Crystal	Symmetry	System	Functional	Remark	Result
bixbyite In2O3	Ia-3	N on O's site next to N on O's site, charge +3, spin 1/2, about C1 symmetry	DFT-HSE06	-	integrated spin density summed over all In sites 0.07 electrons; integrated spin density summed over all N sites 0.84 electrons; integrated spin density summed over all O sites 0.09 electrons
zinc-blende InP	F-43m	vacancy of In next to a vacancy of P, charge -1, spin 1/2, about C3v symmetry	DD-PBE0 on HSE06 geometries	this charge is never the stable one	integrated spin density summed over all In sites 0.67 electrons; integrated spin density summed over all P sites 0.33 electrons